LaPdBi in P6₃mc by r2SCAN+rVV10 => magnetic moment 0.00 μB/atom